First-principles data

Rh3NaB [P6/mmm] | DFT-r2SCAN | crystal density 8.203 g cm⁻³ | average distance from each atom to its closest neighbor 2.236 Å | a 5.440 Å | lattice constant c 5.411 Å | ⟨dNN⟩ (Rh site, 2-fold coordination) 2.119 Å
Cu3Li [Pmm2] | DFT-r2SCAN | crystal density 7.042 g cm⁻³ | average distance from each atom to its closest neighbor 2.523 Å | a 2.523 Å | length of lattice vector b 4.170 Å | lattice constant c 4.428 Å | ⟨dNN⟩ (Li site, 12-fold coordination) 2.547 Å
Ga2InAs3 [Cmc21] | DFT-r2SCAN | crystal density 5.400 g cm⁻³ | average distance from each atom to its closest neighbor 2.481 Å | a 4.095 Å | length of lattice vector b 21.30 Å | lattice constant c 6.754 Å | ⟨dNN⟩ (As site, 4-fold coordination) 2.520 Å
SrSnO3 [Cmcm] | DFT-r2SCAN | crystal density 6.381 g cm⁻³ | average distance from each atom to its closest neighbor 2.169 Å | a 3.187 Å | length of lattice vector b 10.78 Å | lattice constant c 7.706 Å | ⟨dNN⟩ (Sn site, 6-fold coordination) 2.100 Å; vs measured: SrSnO3 (orthorhombic, Pnma): density 6.56 g/cm³ (powder, X-ray density)
Ga2Cs2Br5Cl [P1] | DFT-PBEsol | crystal density 3.700 g cm⁻³ | average distance from each atom to its closest neighbor 2.605 Å | length of lattice vector b 7.393 Å | lattice constant c 8.568 Å | nearest-neighbor distance averaged over Br atoms 2.396 Å
rock-salt PbTe [Fm-3m], +2.25% uniaxial strain along [110] | DFT-r2SCAN | crystal density 7.900 g cm⁻³ | average distance from each atom to its closest neighbor 3.265 Å | minimum first-shell coordination distance d_min of Te 3.265 Å | longest Te–neighbour distance in the first coordination sphere 3.284 Å | average strain perpendicular to the loading direction -0.676 %; vs measured: unstrained PbTe (cubic, Fm-3m): density 8219 kg/m³ (300 K)
HgCs2S2 [I4/mmm] | DFT-HSE06 | crystal density 3.991 g cm⁻³ | average distance from each atom to its closest neighbor 2.782 Å | a 5.095 Å | lattice constant c 17.00 Å | ⟨dNN⟩ (Cs site, 5-fold coordination) 3.597 Å
WNb3Se4Te4 [P3m1] | r2SCAN+rVV10 | crystal density 7.359 g cm⁻³ | average distance from each atom to its closest neighbor 2.685 Å | a 3.510 Å | lattice constant c 27.25 Å | ⟨dNN⟩ (Nb site, 6-fold coordination) 2.721 Å
Sn4CdTe5 [I4/m] | DFT-PBEsol | crystal density 6.741 g cm⁻³ | average distance from each atom to its closest neighbor 3.068 Å | a 9.837 Å | lattice constant c 6.238 Å | ⟨dNN⟩ (Cd site, 5-fold coordination) 3.052 Å
sodium lanthanum titanate [C2/m] | DFT-HSE06 | crystal density 3.688 g cm⁻³ | average distance from each atom to its closest neighbor 1.940 Å | a 10.83 Å | length of lattice vector b 5.401 Å | lattice constant c 5.834 Å | β (conventional cell) 111.1 degrees
Rb2IBrF2 [Cmcm] | DFT-HSE06 | crystal density 3.887 g cm⁻³ | average distance from each atom to its closest neighbor 2.607 Å | a 5.844 Å | length of lattice vector b 20.72 Å | lattice constant c 5.866 Å | mean Br–neighbor distance (2 nearest neighbors) 2.681 Å
AlCo3Zr2 [R-3m] | DFT-r2SCAN | crystal density 7.545 g cm⁻³ | average distance from each atom to its closest neighbor 2.554 Å | a 5.043 Å | lattice constant c 11.58 Å | ⟨dNN⟩ (Zr site, 16-fold coordination) 2.928 Å
ZnScRbBr3Cl3 [P1] | DFT-HSE06 | crystal density 3.088 g cm⁻³ | average distance from each atom to its closest neighbor 2.619 Å | a 6.667 Å | length of lattice vector b 6.651 Å | lattice constant c 7.548 Å | mean Br–neighbor distance (2 nearest neighbors) 2.638 Å
Zn2Cd4Ca [I4/mmm] | DFT-r2SCAN | crystal density 7.120 g cm⁻³ | average distance from each atom to its closest neighbor 2.860 Å | a 7.329 Å | lattice constant c 5.388 Å | ⟨dNN⟩ (Cd site, 11-fold coordination) 3.034 Å
Hf2KN3 [P-3m1] | DFT-r2SCAN | crystal density 8.799 g cm⁻³ | average distance from each atom to its closest neighbor 2.272 Å | a 3.250 Å | lattice constant c 9.040 Å | ⟨dNN⟩ (K site, 6-fold coordination) 2.850 Å
VHfS2Te2 [P-3m1] | rVV10 | crystal density 6.437 g cm⁻³ | average distance from each atom to its closest neighbor 2.674 Å | a 3.651 Å | lattice constant c 12.26 Å | ⟨dNN⟩ (V site, 6-fold coordination) 2.470 Å